MgHg2ZnSe4 [Pmm2, No. 25], same cell size and shape as MgHg2ZnS4 by HSE06@PBE → calculated E_gap 1.33 eV
Ga4P2AsSb [Amm2, No. 38] by PET-OMat-S (machine-learned potential) → isotropic shear modulus μ (Hill approximation) 38.25 GPa, polycrystalline Young's modulus (Hill) 94.44 GPa, VRH Poisson's ratio 0.235, empirically estimated Vickers hardness 5.775 GPa, longitudinal acoustic velocity (polycrystalline average) 4.849 km s⁻¹, transverse acoustic velocity v_T in polycrystalline form 2.855 km s⁻¹
RbLaS2 [R-3m, No. 166], -0.8% [0001] uniaxial strain by HSE06@PBE → calculated smallest direct gap 3.828 eV
Gd3CeO4 [Amm2, No. 38] by r2SCAN meta-GGA → total DOS at the Fermi energy 0.413 states/eV per atom, spin polarisation of the electronic states near the Fermi level 61.67 %, maximum local spin moment 7.028 μB
Ni5Ge3 [C2/c, No. 15], (100) biaxial strain, ε = -3% by optB86b-vdW → mean density of states in a window of roughly ±0.4 eV centred on E_F 0.514 states/eV per atom
Ga5AlN6 [P3m1], -3.6% biaxial strain in the (10-10) plane by SevenNet-0 (machine-learned potential) → average volume per atom 11.0 Å³ per atom
wurtzite GaAs [P63mc], +2.25% shear strain between [11-20] and [1-100] by bond-order (force field) → E(ε) − E(0) 1.475 meV/atom, σ_shear 0.922 GPa
cubic perovskite CsCdF3 [Pm-3m] by HSE06@PBE → calculated E_gap 5.33 eV
Y2Sc4GaN7 [I4mm] by GGA-PBEsol (remark: doubtful: the gap is so narrow that the bands may be crossed or inverted) → calculated E_gap 0.12 eV
KCu2TaSe4 [Ama2, No. 40], (010) biaxial strain, ε = -1% by r2SCAN meta-GGA → d_max from K to its first coordination shell 3.872 angstrom, strain along the (010) plane normal 0.816 %
LaScFe2O6 [R32, No. 155] by GGA-PBEsol → average volume per atom 10.6 Å³ per atom
Cd3ZnS4 [Cmmm] by GGA-PBEsol (remark: doubtful: the gap is so narrow that the bands may be crossed or inverted) → calculated E_gap 0.12 eV
Ge2SbGaTe5 [P3m1, No. 156], ordered P3m1 structure with 30% unlike-atom pairs by DFT-LDA → average volume per atom 27.3 Å³ per atom
MgZnO2 [R3m, No. 160], under 6 GPa pressure by GGA-PBE → harmonic average of the effective mass of holes over crystal directions 0.776 m₀
WTi4C5 [R-3m], +2% biaxial strain in the (10-10) plane by GGA-PBE → mean density of states in a window of roughly ±0.2 eV centred on E_F 0.243 states/eV per atom, E(ε) − E(0) 14.39 meV/atom, mean in-plane stress (negative in compression) 10.99 GPa
ScPb2NbO6 [Pmm2, No. 25] by r2SCAN meta-GGA (remark: doubtful) → harmonic average of the effective mass of holes over crystal directions 0.600 m₀